Simulation summary

## the reaction SiF2CH3* → SiFCH3* + F* on Co/Si-terminated CoSi(100)
optB88-vdW//rev-vdW-DF2 results
remark: the same calculation in rev-vdW-DF2 missed its lab check; no saddle was found on the path; the top lies below the separated reactants or products
activation energy along the proposed path, from the adsorbed reactant: 0.38 eV

## otherwise H-saturated Si(001)(2×1), reaction Cl* + H* → HCl(g) (recombinative desorption) at the two atoms of one dimer (Si-Cl and Si-H), lateral cell area of 2.36 nm²
rev-vdW-DF2//r²SCAN+rVV10 results
remark: not checked against measurements
E_rxn to fully separated products: 2.82 eV

## pair of neutral Be and Ti atoms in vacuum, lowest electronic state found, interaction energy divided by the bare nuclear Coulomb repulsion
scalar-relativistic r²SCAN results
remark: not checked against measurements; r2SCAN's free Ti atom has a configuration that isn't the lowest in CCSD(T)
interatomic screening function at 0.6 Å separation: 0.0692
interatomic screening function at 0.7 Å separation: 0.0494
interatomic screening function at 0.8 Å separation: 0.0340
interatomic screening function at 0.9 Å separation: 0.0229
interatomic screening function at 1 Å separation: 0.0155
interatomic screening function at 1.1 Å separation: 0.0107

## chlorinated α-Al2O3(0001), with 5.1 terminal Cl and 5.1 bridging OH per nm², band of the bend of OH bonded to three Al (the lower in wavenumber of 2 such; 7 modes per cell), 1.4 nm² cell
rev-vdW-DF2 results
remark: such values missed their lab check in r2SCAN+rVV10; less sure, as it couples to atoms that were held
harmonic band position averaged over modes with intensities as weights: 676 1/cm

## carbon-bridged OSG (SiCOH) with bridging CH2:O = 1:3 (model Si32C16O48H32), one NH3 molecule, most stable site in a single supercell, center 2.35 Å from the nearest unperturbed host atom, shortest guest–host distance d(H–O) = 2.16 Å
PBE0-D3(BJ) on r²SCAN+rVV10 geometries results
remark: not checked against measurements; the glass is a bond-switching model
gas insertion energy E_ins (w.r.t. the free gas, negative for binding): -0.50 eV

## second transition state in the aqueous cleavage of the Si-O bond of Si(OH)F2-OSiH3 (a cluster model of SiO2) by two HF, 3 further explicit waters, etchant at 1 mol/L, its parts already together, associative path; at this point: 2 H transfers
B3LYP-D4/C-PCM results
d(Si–O) for the bond to the leaving group: 1.804 Å
magnitude of the unstable-mode frequency: 489 1/cm

## (111) slab in vacuum with 5 cation layers cut from bulk rhombohedral HfO2 (space group R3), indices referred to a 5.1 × 5.1 × 5.1 Å cell, 1 F⁻ adsorbed on the positive surface and as many F substituting for O on the negative surface per 44 Å² cell
r²SCAN+rVV10 results
remark: not checked against measurements; it may have no barrier to the lower form; only metastable
effective coordination number (ECN) in cation layer 1, counting from the positively polarised face: 5.9
effective coordination number (ECN) in cation layer 2, counting from the positively polarised face: 6.8
effective coordination number (ECN) in cation layer 3, counting from the positively polarised face: 6.7
effective coordination number (ECN) in cation layer 4, counting from the positively polarised face: 6.8
effective coordination number (ECN) in cation layer 5, counting from the positively polarised face: 6.0

## pristine (110) facet of Ta, ordered monolayer of the thiol C6H6S (R-SH → RS* + ½ H2, R = phenyl), coverage 4.35 molecules nm⁻², 2 per surface cell
rev-vdW-DF2 results
remark: not checked against measurements
SAM formation energy per molecule vs the unfunctionalized surface and gas-phase precursor (negative if exothermic): -3.07 eV
reaction energy per unit area relative to the uncoated surface and gas-phase molecules (negative = favorable): -13.4 eV/nm²
WF of the uncoated surface: 5.02 eV

## bixbyite indium oxide, C_O–V_O, charge +1, spin 1/2, about C1 symmetry, nucleus: O with 4 In at 2.15 to 2.30 Å, 2.95 Å from the atom with the most spin
HSE results
remark: this charge is never the stable one
isotropic hyperfine parameter a for ¹⁷O: -25.5 MHz
b(¹⁷O) in A∥ = a + 2b: -8.50 MHz
¹⁷O quadrupole coupling constant: 3.10 MHz
quadrupolar asymmetry parameter ηQ: 0.34
Voronoi spin population of the atom: 0.047 electrons
Ns↑ − Ns↓ in the atom's PAW sphere: 0.003 electrons

## clean (110) surface of molybdenum, MoO2Cl2 adsorbed on a full inhibitor layer of N,N-dimethylaniline (bound by PhNMe2 → C8H10N* + ½ H2; 2.0 per nm²), slab cell with a surface area of 1.54 nm²
transition-state theory on rev-vdW-DF2//r²SCAN+rVV10 results
remark: not checked against measurements; with estimated vibrations
Arrhenius activation energy for molecular desorption (400 °C): 2.53 eV
decadic logarithm of the molecular desorption rate constant in s⁻¹ at 250 °C: -6.3
decadic logarithm of the molecular desorption rate constant in s⁻¹ at 400 °C: -0.8
decadic logarithm of the molecular desorption rate constant in s⁻¹ at 550 °C: 2.7

## the gas-phase dissociative electron attachment e⁻ + Hf(MeCp)2Me(OMe) → Hf(MeCp)2Me + OCH3⁻
ωB97M-V//ωB97X-D3(BJ) results
remark: not checked against measurements
0 K thermochemical threshold energy: 3.16 eV

## the gas-phase dissociative ionization e⁻ + Nb(OEt) → Nb⁺ + OEt + 2 e⁻
CCSD(T)//ωB97X-D3(BJ) results
remark: not checked against measurements; an atom's spin-orbit lowering may be too small; a structure keeps a stray imaginary mode
0 K thermochemical threshold energy: 11.08 eV